Computed values

compound & space group & method & result \\
\hline
LiNi$_2$O$_4$ & Imma, orthorhombic & r²SCAN+U & J$_s$ 0.18 T \\
Ba$_2$Sb$_2$O$_5$ & P2$_1$/c, monoclinic & r²SCAN shifted to the HSE06 gap & calculated blueshift of the absorption onset from the bandgap 0.06 eV; threshold energy for direct absorption of 10 per micrometer 3.92 eV; 589 nm absorption coefficient due to k-conserving transitions 0.00 per μm; ideal solar cell efficiency for a 0.5 μm thick absorber with direct absorption only 6.8 % \\
Ni5Pt2Sb & Fmmm & r2SCAN meta-GGA & magnetic moment 0.34 μB per atom \\
Y2ZnSi2 & P4/mbm & r2SCAN meta-GGA & Y 4d electron count per atom (filled states) 2.3; band center ε_4d − E$_F$ of occupied Y states -2.36 eV; Zn 3d electron count per atom (filled states) 9.9; band center ε_3d − E$_F$ of occupied Zn states -7.42 eV; Si 3p electron count per atom (filled states) 3.2; band center ε_3p − E$_F$ of occupied Si states -2.97 eV \\